DFT results

With r2SCAN+rVV10, we obtain for vacancy-compensated Y-doped HfO2 in the antipolar Pbca structure, 6.25% Y on cation sites, 1.56% V_O on O sites (clamped to the polar phase's (001) plane at +3% biaxial strain, in its own lowest orientation, one quasi-random Hf30Y2O63 cell) (remark: not checked against measurements) a shortest pseudocubic lattice parameter of 4.904 Å, a median of the three pseudocubic lattice parameters of 5.185 Å and a maximum pseudocubic lattice parameter of 5.402 Å.
With r2SCAN+rVV10, we obtain for vacancy-compensated Be-doped Hf0.5Zr0.5O2 in the antipolar Pbca structure, 3.12% Be on cation sites, 1.56% V_O on O sites (clamped to the polar phase's (111) plane at 0% biaxial strain, in its own lowest orientation, one quasi-random Zr16Hf15BeO63 cell) (remark: not checked against measurements) a shortest pseudocubic lattice parameter of 5.023 Å, a median of the three pseudocubic lattice parameters of 5.082 Å and a maximum pseudocubic lattice parameter of 5.250 Å.
Calculations on Ba-substituted polar orthorhombic Hf0.5Zr0.5O2 with Ba on 3.12% of cation sites and 1.56% of the O sites vacant to compensate it (clamped to the polar phase's (111) plane at 0% biaxial strain, in its own lowest orientation, one quasi-random Zr16Hf15BaO63 cell) with DFT-PBEsol (remark: not checked against measurements) yield a shortest pseudocubic lattice parameter of 5.040 Å, a median of the three pseudocubic lattice parameters of 5.080 Å and a maximum pseudocubic lattice parameter of 5.261 Å.
With DFT-r2SCAN, we obtain for Pca2₁ HfO2 with an uncompensated oxygen-vacancy concentration of 3.12% of the O sublattice (clamped to the polar phase's (111) plane at 0% biaxial strain, in its own lowest orientation, Hf32O62 cell) (remark: not checked against measurements) a shortest pseudocubic lattice parameter of 5.028 Å, a median of the three pseudocubic lattice parameters of 5.041 Å and a maximum pseudocubic lattice parameter of 5.243 Å.